Computed values

[r2SCAN with semicore states] amorphous mixed oxide of indium, gallium and zinc in the atomic proportions 3:1:2, O atom (bonded to 2 In and 1 Ga at 1.85 to 2.20 Å), non-defective cell, melt-quench realization 1 (remark: such values missed their lab check; a learned potential made the glass): nuclear quadrupole coupling constant C_Q of ¹⁷O = 4.35 MHz
[DFT-r2SCAN] Al2O3, recoiling Al atom, corundum structure, bonded to 6 O, 190-atom cell at 0 K, kicked along [0.57 0.43 -1 -0.31], 3° from pointing at a bonded neighbour, on a line that passes 0.1 Å from the O atom 1.9 Å ahead, one trajectory after a recoil of 39.1 eV (remark: not checked against measurements): excess potential energy ΔE_pot over the pristine lattice at the trajectory's highest-energy snapshot = 26.93 eV
[transition-state theory on HSE06-D3(BJ)//r2SCAN+rVV10 with a ωB97M-V cluster correction] α-cristobalite SiO2(101) surface with 4.9 single silanols/nm², etch step (*O)3SiCl + Cl2(g) → (*O)2SiCl2 + *OCl (Cl2 breaking the Si-O back bond), simulation cell of 1.63 nm² (remark: r2SCAN+rVV10 missed its lab check on barriers; a lower path may exist): base-10 logarithm of the reaction rate in s⁻¹ per unoccupied site, starting from the gaseous reactant at 1 Torr and 25 °C = -51.1, base-10 logarithm of the reaction rate in s⁻¹ per unoccupied site, starting from the gaseous reactant at 1 Torr and 250 °C = -28.5, base-10 logarithm of the reaction rate in s⁻¹ per unoccupied site, starting from the gaseous reactant at 1 Torr and 600 °C = -16.2, log10 of the rate constant in s⁻¹ for passage from the adsorbed state through the TS at 25 °C = -46.6, log10 of the rate constant in s⁻¹ for passage from the adsorbed state through the TS at 250 °C = -21.7, log10 of the rate constant in s⁻¹ for passage from the adsorbed state through the TS at 600 °C = -8.5
[r2SCAN+rVV10] amorphous InGaZnO4 with 6.9 OH per nm², etch step *In + *OH + HF(g) + HF(g) → *In-F + HF(g) + H2O(g) (HF turning OH into H2O, with a second HF as the proton's relay, with its F going to In), 1.16 nm² cell (remark: one patch of a glass that a learned potential made; the surface is metastable, as it has a lower form): zero-point energy correction to the co-adsorption energy of the reactant pair before reaction = 0.18 eV, change in zero-point energy from the separated reactants to the separated products = 0.00 eV
[transition-state theory on ωB97M-V//r2SCAN+rVV10] amorphous Si3N4 with 4.3 NH2 and 4.3 NH per nm², reaction N-H* + Hf(NO3)4 → N-Hf(NO3)3* + HNO3 at a full inhibitor layer of acetic acid (bound by AcOH + NH2* → C2H3O2* + NH3; 4.3 per nm²), less one molecule per cell,, 1.16 nm² cell, gas at 10 Pa (remark: not checked against measurements; its edge-sharing tetrahedra may be unusually reactive; one patch of a glass that a learned potential made; the slab has a lower form; with estimated vibrations): log10 of net reaction events per site per second at 150 °C, disregarding competing reactions = -3.9, log10 of net reaction events per site per second at 250 °C, disregarding competing reactions = -1.8, log10 of net reaction events per site per second at 350 °C, disregarding competing reactions = -2.0
[DFT-r2SCAN] HfZrO4 (#7), vacancy-yttrium pair (V_O–Y_Zr), ferroelectric orthorhombic phase with alternating (001) planes of Hf and Zr, q = +1, at the O site neighboring 2 Zr at 2.04–2.16 Å and 1 Hf at 2.13 Å: Q_O (Bader, single atom at r = 3.7 Å from the defect centre) = -1.35 e, Q_O (Bader, single atom at r = 4.6 Å from the defect centre) = -1.34 e, Q_O (Bader, single atom at r = 4.8 Å from the defect centre) = -1.33 e, q_Bader(O) averaged over 2 atoms 4.9 Å from the defect center = -1.33 e, Q_Hf (Bader, single atom at r = 5.4 Å from the defect centre) = 2.66 e
[scalar-relativistic r2SCAN] isolated system of one neutral lithium atom and one neutral rhodium atom, collision: head-on, energy: CM frame, electronic state: lowest found (remark: not checked against measurements): minimum internuclear distance at a collision energy of 1000 eV = 0.3211 Å, minimum internuclear distance at a collision energy of 3000 eV = 0.1881 Å
[PBE0-D3(BJ)//ωB97X-D3(BJ)] formation of [SiCl3]⁻ together with rearranged [NiPr2]⁺ by electron impact on SiCl3(NiPr2)(g) (remark: not checked against measurements): 0 K thermochemical threshold energy = 6.27 eV